DFT results

When Ga3PAs2 (space group Pm) is calculated with DFT (PBEsol), the mean atomic volume is 21.8 A^3/atom.

We ran DFT (PBEsol) on a Ta atom occupying a Ti lattice site (14-fold site) in Ga2Ti6C (space group P-62m) (1/18 substitution) and found that its substitutional energy is 0.29 eV.